Within HSE06 hybrid DFT, the •Si≡Si3 defect near the HfSiO4/Si(001) interface (0.6 Å into the Si from interface 1, the upper (001) face of Si against HfSiO4, total charge +1, reaction: Si-H → bare Si + H in a nearby bond) (remark: one path at one site in one model; this method missed its lab check) is found to have an energy of the transition state relative to the neutral passivated site alone and a hole at the valence-band edge of Si of 2.20 eV and a product-state energy relative to the isolated neutral passivated site and a hole at the top of the Si valence band of 1.26 eV.
A Si dangling bond (backed by three Si, a centre of the Pb family) near the interface of structural model 2 of the Si(001)/SiO2 interface (1.1 Å into the Si from interface 1, total charge +1, reaction: Si-H → bare Si + H in a nearby bond) was studied in r2SCAN meta-GGA (remark: one path at one site in one model; the same calculation in HSE06 missed its lab check), where its energy of the transition state relative to the neutral passivated site alone and a hole at the valence-band edge of Si equals 2.43 eV and its product-state energy relative to the isolated neutral passivated site and a hole at the top of the Si valence band equals 1.74 eV.